Calculations on a CsCl-type ScCo(110) slab (8.7 Å thin film) with r2SCAN yield a mean nearest-neighbour (NN) spacing of 2.644 Å, a z_max − z_min of the slab's atomic positions of 6.608 Å and a smallest interatomic separation of 2.625 Å.
With r2SCAN, we obtain for a Fe₅Sn(10-10) slab (No. 164) (10.6 Å thin film) a mean nearest-neighbour (NN) spacing of 2.439 Å, a z_max − z_min of the slab's atomic positions of 9.372 Å and a smallest interatomic separation of 2.303 Å.
With r2SCAN+D3(BJ), we obtain for a sheet of UB2O6 (C2) (2 layers) a mean nearest-neighbour (NN) spacing of 1.482 Å, a thickness between the outermost atoms of 7.845 Å and an average interlayer spacing of 4.373 Å.
With r2SCAN, we obtain for an Y₆Ga₂Al(10-10) slab (No. 189) (13.5 Å thin film) a mean nearest-neighbour (NN) spacing of 2.965 Å, a z_max − z_min of the slab's atomic positions of 11.95 Å and a smallest interatomic separation of 2.868 Å.
Calculations on a scheelite LaNbO₄(101) slab (4.9 Å thin film) with HSE06 yield a mean nearest-neighbour (NN) spacing of 1.907 Å, a z_max − z_min of the slab's atomic positions of 4.446 Å and a smallest interatomic separation of 1.808 Å.
With r2SCAN, we obtain for a Pt₄Ag(001) slab (No. 12) (6.0 Å thin film) a mean nearest-neighbour (NN) spacing of 2.596 Å, a z_max − z_min of the slab's atomic positions of 4.643 Å and a smallest interatomic separation of 2.553 Å.
Calculations on a chalcopyrite CuGaSe₂(110) slab (4.0 Å thin film) with r2SCAN yield a mean nearest-neighbour (NN) spacing of 2.341 Å, a z_max − z_min of the slab's atomic positions of 2.842 Å and a smallest interatomic separation of 2.325 Å.
Calculations on a Ni₈Ga₂Sb(001) slab (No. 12) (10.9 Å thin film) with r2SCAN yield a mean nearest-neighbour (NN) spacing of 2.429 Å, a z_max − z_min of the slab's atomic positions of 10.10 Å and a smallest interatomic separation of 2.403 Å.
With r2SCAN, we obtain for a PbCdSnTe₃(010) slab (No. 44) (12.6 Å thin film) a mean nearest-neighbour (NN) spacing of 2.978 Å, a z_max − z_min of the slab's atomic positions of 9.678 Å and a smallest interatomic separation of 2.933 Å.
With r2SCAN, we obtain for a Na₃LaCl₆(11-20) slab (No. 148) (10.5 Å thin film) a mean nearest-neighbour (NN) spacing of 2.711 Å, a z_max − z_min of the slab's atomic positions of 9.504 Å and a smallest interatomic separation of 2.652 Å.
Calculations on the (010) surface of Y2ScAlO6 (P21/c) (11.1 Å film) with HSE06 yield a mean nearest-neighbour (NN) spacing of 1.975 Å, a z_max − z_min of the slab's atomic positions of 10.09 Å and a smallest interatomic separation of 1.807 Å.
With r2SCAN, we obtain for a VPtB(100) slab (No. 63) (9.3 Å thin film) a mean nearest-neighbour (NN) spacing of 2.053 Å, a z_max − z_min of the slab's atomic positions of 7.719 Å and a smallest interatomic separation of 1.720 Å.
Calculations on a Mn₃Pd₇(100) slab (No. 12) (6.8 Å thin film) with PBEsol (remark: not the ground state) yield a mean nearest-neighbour (NN) spacing of 2.619 Å, a z_max − z_min of the slab's atomic positions of 5.255 Å and a smallest interatomic separation of 2.580 Å.
With r2SCAN, we obtain for the (110) surface of CaInN (P4/nmm) (10.2 Å film) a mean nearest-neighbour (NN) spacing of 2.175 Å, a z_max − z_min of the slab's atomic positions of 8.299 Å and a smallest interatomic separation of 2.069 Å.
With r2SCAN, we obtain for the (001) surface of Ca2BN2Cl (Pnma) (13.4 Å film) a mean nearest-neighbour (NN) spacing of 1.870 Å, a z_max − z_min of the slab's atomic positions of 12.13 Å and a smallest interatomic separation of 1.312 Å.
With r2SCAN, we obtain for the (11-20) surface of HfPt2O6 (P-31m) (10.4 Å film) a mean nearest-neighbour (NN) spacing of 1.980 Å, a z_max − z_min of the slab's atomic positions of 9.610 Å and a smallest interatomic separation of 1.937 Å.